| formula | symmetry | case | functional | remark | result |
|---|---|---|---|---|---|
| CsKBr2 | #166 | neutral potassium vacancy (V_K), 28-atom cell | PBE | - | net spin moment of the cell 0.997 μB; largest spin moment on one atom 0.081 μB |
| scacchite (MnCl2) | #166 | nanosheet, 3 layers | LDA | not the ground state | largest spin moment on one atom 4.325 μB |
| (11-20)-oriented PdCoOSe surface | #160 | 7.9 Å film | PBE | - | surface energy 0.4 J/m2 |
| BaLaCuBO5 | #100 | - | PBEsol | - | density of states within about 0.4 eV of the Fermi level 0.102 states/eV per atom |
| (110)-oriented rock-salt SrTe surface | - | 4.7 Å film | PW91 | doubtful: it includes the strain energy of another functional's geometry | surface energy 0.5 J/m2 |
| (11-20)-oriented Lu2Pt2BiSb surface | #160 | 6.9 Å film | PBE | doubtful | density of states within about 0.2 eV of the Fermi level 0.212 states/eV per atom |
| MnZnF4 | Cmmm | neutral F vacancy (next to 2 Mn and 1 Zn), 24-atom cell | PBE+U | - | net spin moment of the cell 19 μB; largest spin moment on one atom 4.727 μB |
| CsRbLiInCl6 | #216 | - | LDA | doubtful | hole mass (harmonic mean over directions) 1.282 m_e |